cubic Be₁₀Ge₃Te₁₆ (P-43n) was studied in r²SCAN+rVV10, where its net magnetic moment μ equals 0.00 Bohr magnetons per atom.

Within DFT-r2SCAN, orthorhombic Er₆Cu₂Al (Immm) is found to have a B_0 of 61 GPa.

CsWMoO6F (P1) was studied in r²SCAN+rVV10, where its mean atomic volume equals 15.8 A^3/atom.

trigonal Na₂Ca₁₁Mg₂₁Ga₂O₃₆(10-11) surface (P-3m1) was studied in DFT-r2SCAN, where its surface energy per unit area equals 2.03 J/m².

Within r²SCAN+rVV10, monoclinic AlAsO₄(010) surface (P2/c) is found to have an IP of 8.63 eV.

Within vdW-DF3-opt2, RbPb2IBr4 (I4/mcm) is found to have a density ρ of 5.87 g/cm^3 and an energy relative to the most stable decomposition products of 34 meV per atom.

Within DFT-HSE06, tetragonal Ba₄Fe₂Hf₂O₁₁ (P4/mmm) is found to have a computed lowest direct bandgap of 3.07 eV.

Within DFT-r2SCAN, Na2Li2Sr2CaSi2N6 (P1) is found to have a net magnetic moment μ of 0.00 Bohr magnetons per atom.

Within DFT-r2SCAN, WN2 (Pa-3) is found to have a B_0 of 333 GPa.

johachidolite CaAlB₃O₇ was studied in DFT-HSE06, where its net magnetic moment μ equals 0.00 Bohr magnetons per atom.

Within DFT-r2SCAN, monoclinic Lu₃C₂(30-1) surface (C2/m) is found to have an electron work function of 3.29 eV.

tetragonal NbS (I4₁md) was studied in r²SCAN+rVV10, where its B_0 equals 194 GPa.

Within the study of a defect (r²SCAN+rVV10, against HSE06's band edges), boron on the carbon site (BC) in 6H-SiC (P6₃mc) is found to have an E_form (mid-gap Fermi level, growth conditions favoring the defect) of 1.52 eV.

A neutral O vacancy in CaTh4(AsO4)6 (P1) (O-rich) was studied in DFT-r2SCAN, where its E_f equals 2.14 eV.

Within DFT-HSE06, tetragonal ordered BeGe₀.₅Si₀.₅As₂ (I-4) is found to have a computed bandgap of 1.25 eV.

Within DFT-r2SCAN, FeAl2B2 (P4/mbm) is found to have a shear modulus of 136 GPa and a tensile modulus of 332 GPa.

Within r²SCAN+rVV10, rhombohedral Rb₄Bi₂Si₂O₇(CO₃)₂ (R-3) is found to have a net magnetic moment μ of 0.00 Bohr magnetons per atom.

RbNaCdTe2 (Cmc21) was studied in r²SCAN+rVV10, where its B_0 equals 22 GPa.

Within r²SCAN+rVV10, trigonal ordered In₀.₅Al₁.₅Te₃(01-12) surface (P3₂) (remark: may be polar) is found to have a surface energy per unit area of 0.57 J/m².

orthorhombic ThP₂O₇ (Cmcm) was studied in DFT-r2SCAN, where its net magnetic moment μ equals 0.00 Bohr magnetons per atom.

Within DFT-r2SCAN, tetragonal ScNiRh₂B(101) surface (P4/mmm) (without spin polarization) is found to have a surface energy per unit area of 2.30 J/m².

Within r²SCAN+rVV10, orthorhombic Er₂RhSi₂B(001) surface (Fddd) is found to have an electron work function of 2.51 eV.

trigonal NaHf₄B₆Bi₂ (P-3m1) was studied in DFT-r2SCAN, where its net magnetic moment μ equals 0.00 Bohr magnetons per atom.

Within DFT-r2SCAN, monoclinic ordered Ba₁.₅Sr₀.₅Ge (P2₁/m) is found to have a net magnetic moment μ of 0.00 Bohr magnetons per atom.